Relaxed structures from a DFT study of Sc on Hf's site near the interface of amorphous HfO2 on amorphous InGaZn4O7

They can include metastable forms and reference structures, such as a clean host or a free molecule. Learned potentials proposed many of the starting structures, and made any amorphous part.

A periodic cell (Ga22Hf79In22O314ScZn88, net moment 1 μB), relaxed in HSE06:
526
Lattice="11 11 0 -11 11 0 0 0 26.5684" pbc="T T T"
O -6.61 8.617 0.121
O 4.388 8.616 0.124
O -0.054 7.107 0.543
O -0.052 18.116 0.542
O 2.944 6.481 0.647
O 2.944 17.488 0.651
In 1.47 2.505 0.834
O -4.223 8.969 0.902
O 6.779 8.965 0.898
O -1.282 9.493 0.881
In 1.47 13.511 0.851
O -1.281 20.498 0.859
Zn 0.174 21.78 1.039
Zn -3.659 7.1 1.102
Zn 0.164 10.783 1.053
Zn -3.658 18.095 1.095
O -4.834 5.545 1.319
O -4.834 16.54 1.316
Zn -8.143 8.38 1.415
Zn 2.857 8.372 1.421
Zn -5.1 12.787 1.409
Zn 5.906 12.787 1.411
O 1.288 4.467 1.455
O -9.146 9.963 1.549
O 1.86 9.964 1.515
In 7.989 10.508 1.55
O -5.849 10.976 1.504
O 5.159 10.975 1.508
O 1.297 15.475 1.466
In -3.011 10.506 1.56
O -0.129 1.581 2.012
Zn 4.416 6.028 1.955
O -0.13 12.581 2.024
Zn 4.415 17.03 1.955
Zn -0.827 7.913 2.178
Zn -7.68 11.071 2.179
Zn 3.323 11.069 2.169
Zn -0.828 18.921 2.172
O -3.178 12.424 2.287
O 7.826 12.425 2.281
Zn -5.457 9.163 2.48
Zn 5.542 9.155 2.478
O -8.376 12.877 2.47
O 2.627 12.872 2.476
O -5.597 14.217 2.588
O 5.406 14.219 2.59
O -2.105 4.114 2.691
Zn -4.084 4.367 2.703
O -2.107 15.112 2.691
Zn -4.087 15.364 2.701
Ga -1.692 2.355 2.757
O -2.567 7.233 2.782
Ga -1.696 13.353 2.765
O -2.565 18.233 2.775
O -6.756 7.822 2.854
O 4.241 7.816 2.858
Zn 1.476 5.166 3.203
Zn 1.483 16.176 3.212
O 3.457 5.431 3.611
O -3.948 9.952 3.569
O 7.054 9.951 3.562
O 3.463 16.437 3.617
Zn 0.99 1.848 3.718
O 0.118 6.498 3.661
Zn 0.991 12.851 3.723
In -7.26 14.216 3.732
In 3.743 14.215 3.733
O 0.117 17.498 3.664
O -0.733 9.16 3.924
O -0.736 20.163 3.915
O -7.013 10.584 4.027
O 3.988 10.581 4.021
In -1.952 5.694 4.126
In -1.955 16.694 4.122
O 1.733 3.532 4.439
Zn 8.21 8.648 4.394
Zn -2.786 8.65 4.403
Zn -5.214 11.226 4.397
Zn 5.788 11.219 4.394
O 1.738 14.535 4.438
O -1.033 1.876 4.496
O -1.035 12.874 4.502
O -3.907 4.877 4.626
Ga 3.65 7.072 4.566
O 2.198 8.342 4.605
O -3.911 15.878 4.623
Ga 3.66 18.086 4.556
O 2.198 19.342 4.607
Zn -0.856 10.935 4.721
Zn 10.138 10.936 4.715
Ga 0.408 7.939 4.779
Ga 0.406 18.944 4.773
O -5.985 13.082 5.044
O 5.019 13.078 5.043
O -9.727 11.303 5.107
O 1.28 11.304 5.103
Ga -8.265 10.032 5.181
Ga 2.739 10.03 5.178
Zn -4.636 14.37 5.501
Zn 6.365 14.369 5.499
O -2.713 7.185 5.67
O -5.941 7.396 5.697
O 5.055 7.396 5.697
O -2.723 18.188 5.663
Zn 1.049 4.67 5.93
O -0.954 4.952 5.862
Zn 1.041 15.675 5.923
O -0.962 15.953 5.86
Zn -1.43 3.055 6.096
Zn -4.469 6.148 6.086
O -2.089 10.432 6.121
O 8.913 10.439 6.123
Zn -1.433 14.056 6.098
Zn -4.477 17.146 6.084
O 2.357 6.067 6.317
O 2.346 17.065 6.33
O -4.983 10.864 6.388
O 6.021 10.855 6.387
O 0.079 7.926 6.579
O 0.068 18.934 6.572
Ga 1.185 1.338 6.667
Ga 1.193 12.341 6.659
O -3.23 13.428 6.744
O 7.773 13.427 6.747
Zn -5.631 8.994 6.754
Zn 5.359 8.987 6.766
Zn -6.33 12.321 6.777
Zn 4.678 12.307 6.773
O 0.457 2.979 6.945
O -7.687 9.51 6.887
O 3.312 9.517 6.889
Ga -3.308 11.519 6.944
O 0.461 13.981 6.931
O -5.638 15.518 6.901
O 5.368 15.52 6.902
Ga 7.691 11.516 6.953
In -1.527 6.557 7.327
In -1.541 17.564 7.317
Zn -0.813 9.563 7.359
O -8.145 12.128 7.412
O 2.86 12.134 7.414
Zn -0.817 20.569 7.36
Zn 3.705 5.294 7.507
Zn 3.708 16.294 7.495
Zn 1.987 7.634 7.574
Zn 1.974 18.628 7.568
O 0.133 0.281 7.746
O 0.137 11.279 7.729
O -3.355 5.523 7.993
O -3.367 16.536 7.997
O -4.64 8.343 8.354
O 6.336 8.347 8.371
In -4.42 14.67 8.435
In 6.59 14.661 8.428
Ga -8.325 10.447 8.472
Ga 2.675 10.457 8.477
O -5.76 13.033 8.518
O 5.254 13.024 8.508
Zn 0.643 3.875 8.749
O -1.604 8.39 8.745
Zn 0.651 14.89 8.724
O -0.326 16.571 8.733
O -1.612 19.392 8.745
O -0.336 5.551 8.754
O 1.482 9.078 8.849
O -3.292 11.266 8.752
O 7.713 11.264 8.761
O 1.479 20.065 8.845
O 2.61 4.144 8.922
O 3.505 6.888 8.872
O 2.617 15.142 8.916
O 3.509 17.886 8.876
Zn -7.677 13.355 9.239
Zn 3.333 13.352 9.215
Zn -6.346 8.347 9.45
Ga 0.275 0.912 9.478
Zn 4.628 8.354 9.497
Ga 0.261 11.919 9.458
In -4.229 6.45 9.617
O -6.777 10.245 9.579
O 4.205 10.257 9.606
Zn -5.227 11.524 9.586
Zn 5.756 11.537 9.624
In -4.266 17.464 9.617
In -3.285 9.345 9.798
In 7.697 9.342 9.804
O -8.923 11.752 9.84
O 2.062 11.774 9.839
O -0.29 13.59 9.825
O -0.256 2.577 9.89
O -5.642 15.899 10.037
O 5.373 15.899 10.037
In -0.068 8.935 10.275
In -0.076 19.924 10.265
O -0.875 10.868 10.389
O 10.149 10.859 10.415
Zn -2.739 12.362 10.444
Zn 8.278 12.368 10.436
O -3.631 14.127 10.409
O 7.384 14.13 10.406
In 3.309 5.502 10.472
Ga -0.707 5.906 10.494
In 3.329 16.496 10.459
Ga -0.733 16.915 10.463
O -4.913 7.978 10.847
O -2.557 6.107 10.904
O 6.082 7.998 10.872
O -2.577 17.116 10.883
O 0.528 7.133 11.054
O -4.084 10.984 11.092
O 6.93 10.995 11.101
O -6.953 13.105 11.079
O 4.083 13.108 11.051
O 0.507 18.125 11.073
Zn -5.436 14.344 11.367
Zn 5.589 14.359 11.373
O -2.068 8.861 11.486
In -7.608 10.993 11.517
In 3.329 10.999 11.541
O -2.072 19.857 11.485
Zn -2.585 15.272 11.65
Zn -2.546 4.252 11.652
O -0.55 4.544 11.747
O -0.582 15.563 11.722
Zn -0.225 13.639 11.782
Zn -0.192 2.606 11.867
O -9.341 9.796 11.899
O 1.596 9.836 11.941
O 3.705 6.962 12.02
O 2.32 4.587 12.105
Zn 2.044 7.977 12.147
O 2.302 15.631 12.09
O 3.728 17.905 12.079
Zn 2.071 18.938 12.118
Zn -1.583 10.616 12.237
Zn 9.371 10.613 12.237
O -1.907 12.608 12.295
O 9.085 12.606 12.305
Zn 2.76 13.697 12.409
Ga -5.82 7.962 12.534
Zn -8.273 13.63 12.511
Zn -2.718 18.383 12.546
Zn -2.708 7.389 12.557
Ga 5.158 7.971 12.578
O -6.266 9.734 12.553
O 4.719 9.764 12.57
Zn -4.636 10.799 12.949
Zn 6.361 10.815 12.945
O 1.036 12.859 12.986
O 1.01 1.767 13.122
Zn 0.615 5.415 13.117
Zn 0.55 16.491 13.071
O -5.825 15.02 13.163
O 5.162 15.036 13.172
O 6.526 7.039 13.436
O -4.489 7.053 13.448
Zn -9.952 10.824 13.525
O -7.228 11.926 13.466
O 3.745 11.97 13.464
O -2.801 4.107 13.578
Zn 3.501 5.06 13.642
O -2.81 15.114 13.578
Zn 3.497 16.135 13.633
Zn 1.032 10.893 13.695
O 1.38 7.156 13.762
O -4.445 12.624 13.783
O 6.556 12.636 13.802
O 1.385 18.197 13.767
O -1.485 6.686 13.911
O -0.803 9.992 13.881
Ga -2.724 13.281 13.862
Ga 8.29 13.28 13.882
O -1.442 17.678 13.877
O -0.792 21.009 13.872
Zn -4.494 5.094 14.008
Zn -4.511 16.089 14.022
Zn -0.27 8.132 14.326
O -3.829 9.604 14.289
O 7.169 9.613 14.278
Zn -0.279 19.156 14.336
O 2.97 14.237 14.406
O 2.997 3.201 14.453
Zn 4.078 10.303 14.618
O -0.049 15.304 14.64
O -0.018 4.321 14.676
O 4.521 8.266 14.715
Zn -6.957 10.321 14.66
Hf -6.173 13.271 14.698
Hf 4.82 13.266 14.687
O -6.541 8.313 14.755
O 2.18 9.778 14.895
O -8.932 9.932 14.971
Hf 1.151 13.726 14.994
Sc 1.174 2.775 15.106
O -1.696 12.547 15.192
O 9.312 12.503 15.196
Hf -1.712 16.276 15.349
Hf -1.685 5.256 15.352
O 3.166 5.842 15.388
Hf 2.565 7.77 15.388
Hf -2.259 10.348 15.382
Hf 8.726 10.361 15.371
O 3.084 16.824 15.448
Hf 2.568 18.764 15.398
Hf -4.48 7.872 15.531
Hf 6.499 7.869 15.526
O -3.723 5.914 15.63
O 0.967 11.9 15.617
O -3.713 16.931 15.633
O 4.774 11.727 16.032
O -5.807 14.831 16.008
O 5.106 14.814 16.032
O 0.641 7.963 16.149
O -2.542 8.375 16.13
O -6.231 11.74 16.052
O -2.532 19.372 16.108
O -2.792 3.766 16.239
O 0.638 19.012 16.163
O -2.778 14.79 16.253
O 0.964 1.218 16.401
O -0.752 10.016 16.623
O -3.463 11.486 16.554
O 7.532 11.472 16.57
O -0.761 21.033 16.611
O 1.845 14.351 16.814
O 1.897 3.538 16.883
Hf -9.742 10.234 16.914
Hf 1.303 10.305 16.873
O -5.629 6.584 17.005
O 5.361 6.572 17.011
O -5.127 9.122 17.009
O 5.874 9.117 17.013
Hf 3.466 4.752 17.075
O -1.189 6.045 17.148
Hf 3.393 15.677 17.134
O -1.162 17.052 17.126
O -8.108 8.781 17.182
O 2.898 8.789 17.178
Hf -2.259 13.084 17.23
Hf 8.732 13.071 17.241
Hf -4.394 4.723 17.374
Hf -4.376 15.725 17.389
Hf -0.9 8.051 17.467
Hf -0.941 19.051 17.459
Hf -5.148 11.09 17.677
Hf 5.838 11.091 17.683
O -0.744 3.528 18.062
O 1.946 11.72 18.085
O -0.744 14.53 18.072
Hf -6.521 7.943 18.178
Hf 4.465 7.947 18.184
O -8.88 11.649 18.173
O 2.993 6.257 18.344
O -0.845 12.046 18.3
O -3.745 13.877 18.337
O 7.242 13.867 18.335
O 2.984 17.25 18.347
O -0.886 1.042 18.354
Hf 0.91 2.363 18.371
Hf 0.911 13.324 18.518
O -6.102 15.263 18.491
O 4.882 15.271 18.494
O 0.33 9.403 18.642
O 0.329 20.385 18.639
O -3.33 5.822 18.752
O -3.302 16.848 18.753
O -2.246 8.67 18.926
O -2.253 19.675 18.925
O -6.263 9.889 18.967
O 4.717 9.892 18.965
O -3.505 11.298 19.012
O 7.468 11.297 19.037
Hf -1.453 5.125 19.193
O -5.903 12.496 19.218
O 5.075 12.496 19.216
O 2.316 14.814 19.22
Hf -1.439 16.108 19.209
O 2.285 3.775 19.316
O 0.296 6.863 19.337
O 0.301 17.866 19.363
Hf -1.644 10.614 19.571
Hf 9.328 10.625 19.592
O -5.378 7.436 19.834
O 5.624 7.431 19.83
Hf 1.841 5.667 20.092
Hf -6.831 14.237 20.078
Hf 4.179 14.231 20.086
Hf 1.845 16.678 20.105
Hf -3.347 7.692 20.294
Hf 7.651 7.679 20.294
Hf -3.803 12.991 20.323
Hf 7.196 12.995 20.349
O 0.636 1.973 20.438
O -2.345 3.626 20.374
Hf 1.055 8.762 20.373
O -2.355 14.643 20.387
Hf 1.051 19.754 20.385
O -8.621 10.327 20.496
O 0.623 13.002 20.518
O 2.732 7.576 20.65
O 2.381 10.31 20.571
Hf -6.641 10.971 20.56
Hf 4.338 10.969 20.562
O -0.064 4.681 20.724
O -0.059 15.672 20.74
O 2.732 18.575 20.663
O -2.023 12.128 20.844
O -2.025 6.402 20.928
O 8.966 12.121 20.886
O -2.021 17.403 20.942
O -0.14 21.326 21.049
O -0.135 10.338 21.053
O -5.115 14.412 21.111
O 5.882 14.431 21.105
O 3.59 5.032 21.193
O -7.66 12.657 21.183
O 3.319 12.668 21.181
O 3.562 15.995 21.199
O -2.656 9.515 21.287
O 8.328 9.508 21.292
O -4.839 11.511 21.429
O 6.135 11.514 21.439
Hf -0.936 2.732 21.513
Hf -0.994 13.735 21.573
Hf -6.316 7.385 21.675
Hf 4.677 7.361 21.664
Hf -9.426 11.722 21.791
Hf 1.569 11.714 21.837
O -6.299 9.445 21.896
O 4.698 9.431 21.885
O -0.057 7.98 22.063
O -0.059 18.981 22.071
O -4.297 7.986 22.156
O 6.695 7.973 22.156
O 1.392 5.932 22.312
O 1.392 16.935 22.323
Hf -0.788 5.881 22.459
Hf -0.787 16.89 22.475
O -5.263 5.893 22.648
O 5.741 5.879 22.657
Hf -4.409 10.036 22.716
Hf 6.568 10.028 22.716
O -3.156 13.527 22.665
O 7.777 13.511 22.669
Hf -1.121 9.854 22.847
Hf -1.146 20.851 22.833
O -0.148 1.17 22.907
O 1.734 3.273 22.948
O -0.165 12.159 22.944
O -9.338 9.715 22.959
O 1.608 9.724 23.005
O 1.731 14.261 22.979
Hf -4.466 15.061 22.967
Hf 6.523 15.07 22.979
Hf 2.959 4.693 23.136
Hf 2.949 15.687 23.148
O -0.712 3.925 23.165
O -0.707 14.938 23.201
O -2.73 5.485 23.433
O 3.557 7.262 23.359
Hf 1.53 7.707 23.45
O -2.731 16.482 23.439
O 3.557 18.261 23.362
Hf 1.531 18.714 23.452
O -2.722 10.878 23.56
O 8.264 10.869 23.561
O -6.386 14.483 23.627
O 4.611 14.486 23.638
O -2.172 8.265 23.785
O -8.647 12.003 23.753
O 2.354 11.99 23.779
O -2.177 19.26 23.782
Hf -3.896 7.075 24.094
Hf -3.903 18.069 24.092
O -5.275 11.592 24.228
O 5.711 11.582 24.235
Hf 0.537 2.47 24.462
O -0.042 6.72 24.47
O -4.95 8.888 24.496
O 6.04 8.881 24.497
Hf 0.533 13.469 24.492
O -0.043 17.72 24.475
Hf -3.248 12.503 24.645
Hf 7.743 12.507 24.63
O -0.229 9.668 24.741
O -0.206 20.651 24.698
Hf -6.949 12.883 24.84
Zn -1.866 4.127 24.873
O 2.458 5.671 24.862
Hf 4.049 12.881 24.853
Zn -1.871 15.134 24.893
O 2.456 16.673 24.872
Hf -9.161 10.439 24.951
Hf 1.829 10.432 24.991
O -3.83 14.568 24.962
O 7.178 14.578 24.969
O -1.463 2.089 25.071
O -1.466 13.098 25.104
O -5.409 6.12 25.255
O 5.589 6.119 25.261
O 2.146 8.414 25.266
O 2.153 19.425 25.262
Hf -7.1 7.162 25.465
Hf 3.9 7.163 25.465
O 2.386 2.897 25.581
Hf -1.152 8.091 25.638
O 2.388 13.897 25.599
Hf -1.153 19.094 25.632
O -0.02 4.105 25.712
O -7.346 11.018 25.731
O -0.021 15.106 25.739
O 3.652 11.022 25.754
O -2.813 6.998 25.906
O -2.807 17.991 25.902
O 0.818 0.867 26.029
O 0.812 11.877 26.05
Hf -5.448 10.184 26.052
Hf 5.551 10.184 26.053
O -3.726 11.388 26.31
O 7.271 11.39 26.304
Zn -5.104 15.397 26.255
Zn 5.903 15.401 26.26
Hf 1.083 5.633 26.391
O -5.906 13.599 26.366
O 5.102 13.602 26.369
Hf 1.084 16.637 26.401
